1. glassy Sn0.38Ga0.32In0.3O1.69: r2SCAN+rVV10 (remark: a learned potential made the glass) constant-volume specific heat (harmonic approximation, 500 K) 0.465 kJ/(kg K), constant-volume specific heat (harmonic approximation, 600 K) 0.481 kJ/(kg K)
2. glassy B2O3-MgO-SiO2 (39.9 mol% B2O3 and 16.8 mol% SiO2, balance MgO): r2SCAN+rVV10 (remark: a learned potential made the glass) constant-volume specific heat (harmonic approximation, 100 K) 0.317 kJ/(kg K), constant-volume specific heat (harmonic approximation, 150 K) 0.492 kJ/(kg K), constant-volume specific heat (harmonic approximation, 200 K) 0.642 kJ/(kg K), constant-volume specific heat (harmonic approximation, 250 K) 0.768 kJ/(kg K), constant-volume specific heat (harmonic approximation, 300 K) 0.874 kJ/(kg K), constant-volume specific heat (harmonic approximation, 400 K) 1.04 kJ/(kg K)